Simulation summary

| crystal | case | method | remark | defect transition level (0/-1) above E$_V$ of In$_{0.5}$Ga$_{0.5}$As [eV] |
|---|---|---|---|---|
| an As dangling bond (backed by one As, one Ga and one In) with added Cl near the interface of Al2O3 on As-terminated In0.5Ga0.5As(001) | 0.9 Å into the In0.5Ga0.5As from interface 1, the upper As-terminated (001) face of In0.5Ga0.5As against Al2O3 | r2SCAN meta-GGA | one site in one model; one charge is only metastable; a lower structure may be missing; the passivant doesn't stay bonded at the defect; the defect moves or rebonds away from this site; a nearby site is lower; a lower state of another sort isn't counted; the same calculation in HSE06 missed its lab check | -0.52 |